First-principles data

compound & symmetry & method & bulk modulus B [GPa] \\
\hline
KScSeS & C2/m, No. 12 & r2SCAN & 49 \\
Zr$_4$InGe & P4/mcc, No. 124 & PBEsol & 114 \\
MnFe$_3$Co & Cmmm, No. 65 & MEAM (force field) & 182 \\
Lu2Cu2SrPbSe6 & Amm2 & PBEsol & 56 \\